Q: What does PBEsol ΔSCF on r2SCAN+rVV10 geometries give for an O atom (bonded to C, and to Hf of the surface) of intact adsorbed HCOOH on hydroxylated monoclinic HfO2(001) surface (7.6 bridging OH/nm²) (coverage 0.95 per nm²) (remark: not checked against measurements; at best metastable, as a reacted form is lower)?
A: The ΔBE(O 1s) vs. O bonded to C in HCOOH(g) is -0.76 eV.